First-principles data

Q: What does DFT (r2SCAN) give for monoclinic intermetallic Sc$_3$Au$_2$Al$_2$Zn$_2$ [#8]?
A: The average DOS within approximately ±0.2 eV of the Fermi level is 0.481 states/eV per atom, the VRH shear modulus G is 54.75 GPa, the aggregate Young's modulus Y (VRH) is 138.5 GPa, the polycrystalline Poisson's ratio ν (Hill average) is 0.265, the v$_L$ (polycrystal) is 4.831 km s⁻¹ and the speed of sound (shear waves, polycrystal) is 2.733 km s⁻¹.

Q: What does MACE-MPA-0 (machine-learned potential) give for cubic intermetallic TaCoCu$_4$ [#216]?
A: The min. optical phonon freq. at Γ (imag. as negative) is 76.36 cm-1.